DFT results

Crystal & Space group & Method & Calculated bandgap [eV] \\
\hline
trigonal InAl$_{2}$N$_{3}$ & P3m1 & LDA & 1.21 \\
monoclinic Zr$_{2}$SnMoSe$_{8}$ & P2/m & PBEsol & 0.00 \\